| Formula | Space group | System | Theory | Remark | Result |
|---|---|---|---|---|---|
| 4H-SiC | - | Ge replacing Si next to a C vacancy defect (Ge_{Si}–Vac_{C}), 4H polytype, charge -1, spin 1/2, on the hexagonal site of C and the hexagonal site of Si, about C1 symmetry, nucleus: C with 4 Si at 1.87 to 1.89 Å, 4.81 Å from the atom with the most spin | DD-PBE0 on HSE06 geometries | - | A_iso(¹³C) 20.9 MHz; axial component b of the carbon-13 hyperfine tensor (A∥ = a + 2b) 3.19 MHz; net spin within the atom's Voronoi cell 0.033 electrons |
| aqueous cleavage of the Al-O bond of [Al(OH)3-OSi(OH)3]⁻ (a cluster model of a silicate of Al) by HF with H3O⁺ | - | explicit solvation by 3 extra waters, 1 molar etchant in preassociated form, bond from metal to entering group formed first | PBE0-D3(BJ)/SMD//B3LYP-D4 | this method missed its lab check; in ωB97M-V/SMD it lies below a neighboring minimum, so is no barrier from that side; includes the metal's uptake of water; the metal may hold too few waters; forms with a further bridge, which can be much lower, were left out | ΔG of TS2 vs. separated reactants (H transfer, 25 °C) -51.2 kJ/mol |
| wurtzite GaN | P63mc | B on N's site, charge +4, B relaxed off the site, like an interstitial beside a vacancy, no free-carrier scattering, averaged over directions | HSE06 (partly with r²SCAN force constants) + T-matrix and Boltzmann transport | the same calculation in r2SCAN missed its lab check on dopants that give free carriers; the defect's scattering is probably a little low; from a small supercell, whose images affect the defect strongly; the force constants are rough | defect concentration giving ΔκL/κL,0 = −10% at 300 K 1e+18 per cm³; defect concentration giving ΔκL/κL,0 = −50% at 300 K 1.7e+19 per cm³ |
| H-covered Si(110) | - | reaction AsH3(g) + H* → AsH2* + H2(g) (exchange with a surface group; the two bonds swap partners) at a surface Si atom, 1.25 nm² cell | HSE06-D3(BJ)//r²SCAN+rVV10 | not checked against measurements | activation energy with respect to the adsorbed reactant 2.07 eV; ETS relative to separated reactants 1.86 eV; reverse barrier from the adsorbed products 2.40 eV; overall energy barrier including desorption (largest rise from any state to a later one) 2.07 eV |
| gas-phase electron-impact dissociative ionization SnOI2 + e⁻ → SnI2⁺ (rearranged) + O + 2e⁻ | - | - | CCSD(T)//ωB97X-D3(BJ) | not checked against measurements | thermodynamic energy threshold E_thr at 0 K 11.43 eV |
| two-dimensional MoS2 monolayer | - | one impact of a neutral 25 eV Xe atom, incident along the normal, on a line that passes 1.44 Å from S at the top and 1.89 Å from S at the top, slab at 0 K, at the moment of the greatest force on the projectile | r²SCAN molecular dynamics | one trajectory, not a mean | force acting on the projectile 15.2 eV/Å; projectile distance to the closest sulfur atom 2.23 Å; depth of the incident particle beneath the highest host atom (negative when above) -1.14 Å; E_kin,proj 12.80 eV |
| bcc W | - | migration of the Ru_{W}–Vac_{W} pair, path: the lowest for long-range travel | RPBE | the same calculation in PBEsol missed its lab check | migration volume (positive if pressure raises the barrier) 0.5 Å^3; lowest slope of migration energy vs. tensile biaxial strain in the (110) plane among hop orientations -80 meV/%; biaxial strain sensitivity of the activation energy for migration, (110) plane, tension positive, signed maximum over orientations 35 meV/%; lower limit over orientations of the slope of hopping barrier versus tensile strain, uniaxial loading along [100] -20 meV/%; largest (most positive) strain coefficient of the migration energy among orientations, under uniaxial tension along [100] 4 meV/% |
| β-Si3N4(0001) with 6.0 OH/nm² and 6.0 NH/nm² | - | tetraisopropoxohafnium adsorbed, 1.50 nm² supercell | transition-state theory on optB88-vdW//r²SCAN+rVV10 | not checked against measurements; the slab has a lower form | Ea(molecular desorption, 250 °C) in the Arrhenius rate law 1.78 eV; log10 k_des (k_des in s⁻¹) for desorption of the intact molecule at 150 °C 0.4; log10 k_des (k_des in s⁻¹) for desorption of the intact molecule at 250 °C 4.5; log10 k_des (k_des in s⁻¹) for desorption of the intact molecule at 350 °C 7.2; log10 k_des (k_des in s⁻¹) for desorption of the intact molecule at 450 °C 9.2 |